Q: What does TASK give for the cesium indium bismuth bromide Cs₂InBiBr₆ [Fm3̄m]?
A: The conduction-band effective mass is 0.23 m0.

Task: estimate the SCAN result for the radium bismuth oxide RaBi₂O₆ [P3̄1m].
Answer: conduction-band effective mass 0.40 m0